{"compound": "galena (PbS)", "space_group": "Fm-3m", "system": "(110)-oriented surface, 4.2 Å film", "method": "HSE06", "electron affinity [eV]": 2.85, "measured": "PbS (Fm-3m): electron affinity 4.6 eV (300 K)"}